Calculated properties

## OSb₂Sr₄ in I4mm, No. 107
SevenNet-l3i5 (machine-learned potential) results
remark: without LO-TO splitting
maximum zone-center phonon frequency (no LO-TO splitting): 294 cm⁻¹

## Ba2Cu3P in Pmm2
PET-OMat-S (machine-learned potential) results
G_Hill: 20.92 GPa
polycrystalline Young's modulus (Hill): 54.26 GPa
Poisson's ratio from the Hill-averaged bulk and shear moduli: 0.297
longitudinal sound velocity v_l (polycrystalline): 3.595 km s⁻¹
v_t (polycrystal): 1.932 km s⁻¹
Θ_D (elastic): 221.1 K

## BeCd₂Hg₂Te₅ in P1, No. 1
DFT (LDA) results
remark: doubtful: it includes the strain energy of another functional's geometry
alloy formation enthalpy from the I4̄ parent compounds BeCd₄Te₅ and BeHg₄Te₅: 1.485 meV atom⁻¹

## AlCNb₂ in R3̄m, No. 166, +3% biaxial strain in the (0001) plane, other dimensions held
DFT-r2SCAN results
average DOS within approximately ±0.2 eV of the Fermi level: 0.528 states/eV per atom
Fermi-surface average of v_F: 4.351 10⁵ m/s
total energy per atom referenced to zero strain: 31.10 meV atom⁻¹
half-trace of the in-plane stress tensor (compression negative): 10.66 GPa

## Y3Fe2In in P4/mmm
DFT-HSE06 results
remark: doubtful: it relaxed to a cell whose proportions differ from the given one's by over 8%
atomic volume: 24.1 Å³/atom

## HfO2 in Pca21, +3.6% shear strain between [100] and [010]
DFT-r2SCAN results
⟨d_NN⟩: 2.056 angstrom
smallest first-neighbour distance of hafnium: 2.020 angstrom

## AlB2N3 in P3m1, +1% biaxial strain in the (11-20) plane
DFT-PBEsol results
remark: without LO-TO splitting
maximum zone-center phonon frequency (no LO-TO splitting): 1136 cm⁻¹

## HfS₃ in P2₁/m, No. 11, -4.5% uniaxial strain along [010]
optB88-vdW results
atomic volume: 20.2 Å³/atom

## RuPt in Pm-3m
r²SCAN+rVV10 results
average DOS within approximately ±0.2 eV of the Fermi level: 1.338 states/eV per atom
Fermi-surface average of v_F: 4.271 10⁵ m/s

## AsP₂Ta₃ in P6̄m2, No. 187
DFT-r2SCAN results
atomic volume: 16.3 Å³/atom

## Ga₂O₅Zn₂ in R3m, No. 160
DFT-PBEsol results
Θ_D (elastic): 444.2 K

## Ba2AlBiO6 in Fm-3m
DFT-HSE06 results
length of lattice vector a: 8.096 angstrom
density ρ: 7.594 g/cm3
⟨d_NN⟩: 2.151 angstrom

## Br₄ClNbRb₂Se in I4mm, No. 107
r²SCAN+D3(BJ)-ATM results
computed bandgap: 1.44 eV

## HfZrWC2 in R3m
DFT-r2SCAN results
density ρ: 11.57 g/cm3
⟨d_NN⟩: 2.220 angstrom
length of lattice vector a: 3.213 angstrom
c-axis lattice parameter: 23.00 angstrom
average nearest-neighbor distance at the 6-coordinate Zr site: 2.344 angstrom

## Ag₂PdPt₅ in Immm, No. 71, +1.6% uniaxial strain along [001]
DFT-r2SCAN results
longest Ag bond length in the first coordination shell: 2.836 angstrom
average Poisson strain: -0.570 %

## BiCl₃FRb in Cm, No. 8
DFT-r2SCAN results
lowest optical-branch frequency at the BZ center (negative for an imaginary mode): 33.19 cm⁻¹
average electronic part of the relative permittivity: 2.975
polarization-averaged long-wavelength refractive index: 1.725

## CaMgNi4 in F-43m
OFR2 results
formation energy per atom: -0.17 eV per atom

## BaSrTe2 in P4/mmm
PBEsol on HSE06 bands + spin-orbit coupling results
directionally averaged electron mobility at 300 K: 52.48 cm²/Vs
electron mobility (⊥ c, 300 K): 54.80 cm²/Vs
c-axis electron mobility μ_n (300 K): 47.84 cm²/Vs

## InRuSc₂ in P4/mmm, No. 123
DFT (LDA) results
average DOS within approximately ±0.2 eV of the Fermi level: 0.371 states/eV per atom
Fermi-surface average of v_F: 5.629 10⁵ m/s

## PbSnSSe in R-3m, -2% biaxial strain in the (0001) plane
PET-MAD-S 1.6 (machine-learned potential) results
atomic volume: 26.7 Å³/atom

## CoGaS in Pmn21, on the lattice of IrGaS
PET-OMat-S (machine-learned potential) results
lowest optical-branch frequency at the BZ center (negative for an imaginary mode): 69.55 cm⁻¹

## ilmenite-type CaO₃Sn
DFT (LDA) results
average electronic part of the relative permittivity: 3.859
polarization-averaged long-wavelength refractive index: 1.964
double refraction (n_e − n_o): -0.088

## Ag2HgSnS2Se2 in Fmm2, +2.4% biaxial strain in the (001) plane, other dimensions held
BEEF-vdW results
total energy per atom referenced to zero strain: 7.798 meV atom⁻¹
half-trace of the in-plane stress tensor (compression negative): 1.797 GPa

## LaZn2Ge2 in C2/m
OFR2 results
computed bandgap: 0.00 eV

## CdPtAgAu5 in Immm
DFT-PBEsol results
formation energy per atom: -0.07 eV per atom

## Rh₃Ru in Pm3̄m, No. 221
DFT-PBEsol results
average DOS within approximately ±0.4 eV of the Fermi level: 1.229 states/eV per atom
G_Hill: 193.0 GPa
polycrystalline Young's modulus (Hill): 479.5 GPa
frequency of the highest optical mode at Γ in the computed cell: 224.3 cm⁻¹
mixing energy relative to Rh and Ru in the Fm3̄m structure: 6.381 meV atom⁻¹
Poisson's ratio from the Hill-averaged bulk and shear moduli: 0.242

## BaFKS in P4/nmm, No. 129
DFT-PBEsol results
elastic stiffness coefficient c13: 26.19 GPa
elastic stiffness coefficient c33: 55.69 GPa
elastic stiffness coefficient c44: 13.61 GPa
Poisson's ratio from the Hill-averaged bulk and shear moduli: 0.314
longitudinal sound velocity v_l (polycrystalline): 3.838 km s⁻¹
v_t (polycrystal): 1.998 km s⁻¹

## HgMg₅O₆ in P3̄m1, No. 164
rSCAN results
CBM effective mass: 0.62 m_e

## Te₄TiZr in P2/m, No. 10
rev-vdW-DF2 results
atomic volume: 28.1 Å³/atom

## Mg₃S₂SeTe₂Zn₂ in Cm, No. 8
PET-OMat-S (machine-learned potential) results
incompressibility: 45 GPa

## Rb4Na2AsP in P-6m2
DFT-PBEsol results
elastic stiffness coefficient c33: 19.47 GPa
elastic stiffness coefficient c44: 9.73 GPa
Poisson's ratio from the Hill-averaged bulk and shear moduli: 0.251
longitudinal sound velocity v_l (polycrystalline): 3.011 km s⁻¹
v_t (polycrystal): 1.737 km s⁻¹
Θ_D (elastic): 177.2 K

## AsCaCdH in P6₃mc, No. 186, +1.5% uniaxial strain along [11-20], other dimensions held
DFT-PBEsol results
total energy per atom referenced to zero strain: 1.367 meV atom⁻¹
uniaxial normal stress (compression negative): 1.477 GPa